Computed values

LDA run on Ni2In3 [P-3m1] finished: DOS within ~0.2 eV of EF = 0.331 states/eV per atom
GGA-PBEsol run on CaPtGa6 [P4/mmm], +0.5% isotropic strain within the (001) plane finished: DOS within ~0.2 eV of EF = 0.282 states/eV per atom, E_strain = 0.099 meV atom⁻¹, average of the two in-plane principal stresses (tension taken as positive) = 0.397 GPa
r²SCAN run on ScZrP2 [R-3m] finished: DOS within ~0.2 eV of EF = 0.374 states/eV per atom, average electron speed at the Fermi level = 6.397 10⁵ m/s, Voigt–Reuss–Hill shear modulus = 77.82 GPa, isotropic Young's modulus in the Voigt–Reuss–Hill (VRH) scheme = 192.2 GPa, elastic stiffness c11 = 220.8 GPa, elastic stiffness c12 = 61.00 GPa
r2SCAN-L run on Zr3Co2PdAl3 [P-62m] finished: DOS within ~0.2 eV of EF = 0.550 states/eV per atom